[GGA-PBEsol] Fe3As [Pm-3n], Si substituting for As, 1 in 8 (remark: doubtful): total spin magnetic moment of the cell = 54.02 μ_B
[DFT-LDA] Mn3ZnC2 [P63/mmc], neutral C-on-Zn antisite, 48-atom cell: density of states within about 0.4 eV of the Fermi energy = 0.686 states/eV per atom, spin polarization near the Fermi level = -7.34 %, total spin magnetic moment of the cell = 38.12 μ_B, highest spin magnetic moment among all atomic sites = 1.938 μ_B
[r²SCAN] Zr3NiCu2Al3 [P31m], neutral Cu self-interstitial, cell size N_atoms = 27: displacement d_max of the most displaced host atom = 0.536 Å
[AM05] WPt12Cu3 [P4/mmm] (remark: doubtful: it includes the strain energy of another functional's geometry): formation enthalpy = -0.16 eV per atom
[DFT-LDA] NaCrSe2 [P-3m1], neutral Na vacancy, 36-atom cell: total spin magnetic moment of the cell = 26 μ_B, highest spin magnetic moment among all atomic sites = 2.958 μ_B
[HSE] YNb2B6 [P6/mmm], (10-10) slab, film thickness 9.4 Å: density of states within about 0.2 eV of the Fermi energy = 0.267 states/eV per atom
[PET-MAD-S 1.6 (machine-learned potential)] BeHg4Te5 [Cm], (010) surface, 8.9 Å film: surface formation energy = 0.19 J m-2
[HSE] Au2Sb [P63/mmc], (11-20) surface, 4.2 Å film (remark: doubtful): density of states within about 0.2 eV of the Fermi energy = 0.451 states/eV per atom
[r2SCAN+SOC] BaPtAl2 [R3m], neutral Al vacancy (site 1 of 2), 32-atom cell, from the pure elements (remark: doubtful: it includes the strain energy of another functional's geometry): formation enthalpy = 1.66 eV
[r²SCAN] RhNi5Cu6 [P2/m], Fe-on-Ni substitution (next to 8 Cu and 4 Ni), site fraction 1/10: ΔE_sub = -0.17 eV
[r²SCAN] Cu2SnTe3 [Imm2], (010) slab, film thickness 12.9 Å: surface formation energy = 0.30 J m-2
[GGA-PBEsol] Ru2CoNiAl4 [P4/mmm], Mn substituting for Ru (site 1 of 2), 1 in 8: cell length a = 4.120 Å, unit cell dimension c = 5.798 Å, average distance from the dopant site to its 8 nearest neighbors = 2.536 Å, volume change per atom = -0.313 %
[PBEsol+DMFT] barium iron tantalate [P4/mmm] (remark: not the ground state): largest long-lived d-shell local moment in the paramagnetic state = 4.648 μ_B, largest instantaneous d-shell magnetic moment = 4.683 μ_B
[MACE-MPA-0 (machine-learned potential)] RbNaHg2Br6 [R-3], (11-20) slab, film thickness 10.7 Å: surface formation energy = 0.02 J m-2
[HSE] Ta5WMo6 [Immm], (001) slab, film thickness 6.8 Å: calculated band-gap energy = 0.00 eV
[r²SCAN] Sr3Ca4Zn [P4/mmm], (110) slab, film thickness 13.7 Å: surface formation energy = 0.42 J m-2
[GGA-PBEsol] Pd5BiAs [P4/mmm], neutral antisite Bi on the As sublattice, relative to the pure elements, supercell of 28 atoms: formation enthalpy = 1.55 eV
[GGA-PBEsol] Fe4NiIn2 [C2/m]: cell length a = 7.231 Å, b-axis lattice constant = 4.176 Å, unit cell dimension c = 6.665 Å, density = 9.056 g/cm3, average nearest-neighbor distance ⟨dNN⟩ = 2.464 Å, avg. distance from In to its 14 NNs = 2.806 Å
[DFT-LDA] La2Co2Si [R-3m]: density of states within about 0.4 eV of the Fermi energy = 1.079 states/eV per atom
[GGA-PBEsol] Co3Pd, (0001) film, about 8 Å thick, with Cu for the outermost Pd: density of states within about 0.2 eV of the Fermi energy = 0.787 states/eV per atom, spin polarization near the Fermi level = -55.80 %, highest spin magnetic moment among all atomic sites = 1.844 μ_B
[PET-MAD-S 1.6+D3(BJ) (machine-learned potential)] SrCaIn2Al2TeSe7 [P1]: Hill shear modulus = 18.62 GPa, Hill Young's modulus EH = 47.24 GPa, highest Γ-point phonon frequency of the simulation cell = 386.9 cm-1, enthalpy of mixing ΔH_mix from the P422 end members SrCaIn2Al2Te8 and SrCaIn2Al2Se8 = 7.842 meV/atom, ν_VRH = 0.269, longitudinal sound speed in the polycrystalline material = 3.575 km/s
[rVV10] Nb3Te5Se [Cm]: formation enthalpy = -0.43 eV per atom
[SOGGA] Zr2Pd3NiAl2 [P3m1], (11-20) surface, 6.3 Å film: density of states within about 0.2 eV of the Fermi energy = 0.891 states/eV per atom
[PBEsol+DMFT] Ni8N [Fm-3m], Co-on-Ni substitution (13-fold site), site fraction 1/32: largest long-lived d-shell local moment in the paramagnetic state = 0.981 μ_B, largest instantaneous d-shell magnetic moment = 1.645 μ_B
[optB88-vdW] Zr3N2 [R-3c], (0001) slab, film thickness 10.4 Å: vacuum work function = 4.19 eV
[rev-vdW-DF2] RuWO5 [Pmma], (100) slab, film thickness 7.7 Å: density of states within about 0.2 eV of the Fermi energy = 0.407 states/eV per atom
[GGA-PBEsol] Co4Zn [I4/m], (100) surface, 8.3 Å film: density of states within about 0.2 eV of the Fermi energy = 1.100 states/eV per atom, spin polarization near the Fermi level = -70.65 %, highest spin magnetic moment among all atomic sites = 1.879 μ_B
[PET-OMAD-S (machine-learned potential)] Au3InSbBi [P21/m] (remark: doubtful: it relaxed to a cell whose proportions differ from the given one's by over 8%): Hill shear modulus = 17.74 GPa, Hill Young's modulus EH = 49.44 GPa, ν_VRH = 0.394, longitudinal sound speed in the polycrystalline material = 2.792 km/s, S-wave velocity of the polycrystalline material = 1.169 km/s, θD^el = 140.3 K
[vdW-DF3-opt2] Hf4TiCN4 [I4/m], As-on-N substitution, site fraction 1/16: density of states within about 0.4 eV of the Fermi energy = 0.327 states/eV per atom
[r²SCAN] Ru4Zn2SnGe [P4/mmm], neutral Zn vacancy defect (14-fold site), cell size N_atoms = 32: density of states within about 0.4 eV of the Fermi energy = 0.968 states/eV per atom
[r2SCAN+rVV10] VW8 [I4/mmm], (100) surface, 14.1 Å film: calculated band-gap energy = 0.00 eV
[GGA-PBEsol] full-Heusler Rh2NiSn, Pt-on-Ni substitution, site fraction 1/8: ΔE_sub = 0.18 eV